Simulation summary

Crystal & Space group & Theory & Result \\
\hline
Cu (001) deposited on Nb$_{2}$O$_{5}$ (100) & - & r²SCAN+rVV10 & spacing 1.73 Å \\
cubic HfO$_{2}$ (110) grown on cubic CaO (100) & - & r²SCAN+rVV10 & work of separation 1.94 J/m²; shortest distance across 2.24 Å; interface dipole 1.98 eV \\
P3121 Te(10-10) on R3c LiNbO3(11-20) & - & r²SCAN+rVV10 & work of separation 0.275 J/m²; shortest distance across 2.75 Å; interface dipole -0.557 eV \\
Fm-3m KF(100) on Aem2 Bi2TeO5(100) & - & r²SCAN+rVV10 & work of separation 0.470 J/m²; shortest distance across 2.72 Å; interface dipole -0.779 eV \\
tetragonal WO$_{3}$ (001) on monoclinic BiVO$_{4}$ (010) & - & r²SCAN+rVV10 with HSE06 band edges & valence offset (film less substrate) -1.61 eV; conduction offset (film less substrate) -3.08 eV \\
FeB-type PtY & - & r²SCAN & net magnetic moment 0.00 μB per atom \\
Y3NiRh2Al3 & P-62m & GGA-PBEsol & shear modulus 29 GPa; Young's modulus 81 GPa \\
Mg (0001)/ML HfSe$_{2}$ junction & - & r²SCAN+rVV10 & unrelaxed work of separation 0.529 J/m²; spacing 2.70 Å; work function of the contact 3.93 eV; change of vacuum level on adding the sheet 0.926 eV \\